* Ag2ZnSiTe4 (space group I-42m), neutral Te vacancy, 32-atom cell, from the pure elements: r2SCAN meta-GGA ΔEf 2.11 eV
* Nb5W4 (space group I4/mmm): r2SCAN+SOC density of states N(E) averaged over approximately EF ± 0.2 eV 0.750 states/eV per atom
* Ag3Cu (11-20) surface (space group R-3m), 12.7 Å slab: r2SCAN meta-GGA average nearest-neighbor distance ⟨dNN⟩ 2.657 Å, geometric slab thickness excluding atomic radii 11.52 Å, smallest interatomic separation 2.440 Å
* MgLaNiAl, (110)-oriented film, ~8 Å thick, indexed on the ordered crystal's axes, outermost Al replaced by In: WC vacuum work function 3.66 eV
* LiAlSi2O6 (space group C222): DFT (PBEsol) length of lattice vector a 5.270 Å, cell length b 9.112 Å, c 5.487 Å, mass per unit volume 2.345 g cm⁻³, average nearest-neighbor distance ⟨dNN⟩ 1.670 Å, mean nearest-neighbour (NN) distance of silicon for a coordination number of 4 1.623 Å [observed: LiAlSi2O6 (spodumene, C2/c): density 3.188 g/cm³]
* TiSn4S7Se3 (space group P3m1), point defect P_Se (site 1 of 3), doped with 16.7% phosphorus: r2SCAN+D3(BJ) (remark: doubtful) total spin magnetic moment of the cell 0.102 Bohr magnetons, largest atomic spin magnetic moment 0.035 Bohr magnetons
* MgNi4P2 (space group R-3m): DFT-LDA calculated energy gap 0.00 eV
* NdCoSi3 (100) surface (space group I4mm), 6.1 Å slab: DFT (PBEsol) vacuum work function 4.07 eV
* NaCdVO4 (space group Cmcm), P substituting for O (2-fold site), 1 in 16: HSE06 hybrid DFT length of lattice vector a 6.017 Å, cell length b 9.388 Å, c 7.070 Å, avg. dopant–NN distance 2.300 Å, change in average atomic volume 6.011 %
* FeSi-type RuSi (space group P2_13), point defect Br_Ru, site fraction 1/16: SCAN (remark: doubtful: it includes the strain energy of another functional's geometry) substitution energy 6.28 eV
* Hf2Zr2CN (100) surface (space group Cmmm), 3.8 Å slab: HSE06 hybrid DFT calculated energy gap 0.00 eV
* Ca2TiPb3O10 (space group P-1): r2SCAN meta-GGA formation enthalpy -2.01 eV/atom
* CaNiO3 (space group I4/mcm): r2SCAN meta-GGA net magnetic moment μ 0.00 μB per atom
* SnZnSe2 (space group P6_3mc), freestanding sheet, N = 2 layers: rVV10 calculated smallest direct gap 0.900 eV
* Cs2FeF6 (11-20) surface (space group P-3m1), 9.1 Å slab: HSE06 hybrid DFT ionisation energy 7.91 eV
* Ti2In (space group Cmcm), (010) surface, 14.4 Å film: r2SCAN+SOC density of states N(E) averaged over approximately EF ± 0.2 eV 1.161 states/eV per atom
* Mn3Si4 (101) surface (space group I4/mmm), 8.5 Å slab: r2SCAN meta-GGA calculated energy gap 0.00 eV
* cubic double perovskite Cs2KInCl6: optB86b-vdW calculated energy gap 3.59 eV
* Ti4Cr2C3N3 (space group P3m1): r2SCAN+rVV10 density of states N(E) averaged over approximately EF ± 0.4 eV 0.235 states/eV per atom, near-EF spin polarization -7.77 %, largest atomic spin magnetic moment 2.443 Bohr magnetons
* Zn4Al (10-11) surface (space group R-3m), 9.6 Å slab: HSE06 hybrid DFT vacuum work function 4.11 eV
* ZrCu3 (space group C2/m), point defect V_Cu⁰ (site 2 of 3), cell size N_atoms = 36: HSE06 hybrid DFT density of states N(E) averaged over approximately EF ± 0.4 eV 0.657 states/eV per atom
* CsKSeF6 (space group P312), neutral Se interstitial, 27-atom cell: DD-r2SCANH calculated HOMO-LUMO gap 4.884 eV, total spin magnetic moment of the cell 2 Bohr magnetons, largest atomic spin magnetic moment 1.141 Bohr magnetons
* Ce2Si7 (space group Cmmm), (110) surface, 22.8 Å film: DFT (PBEsol) E_surf 1.25 J/m²
* CaZrV2O8 (100) surface (space group I-4m2), 7.0 Å slab: LDA+U ionisation energy 7.57 eV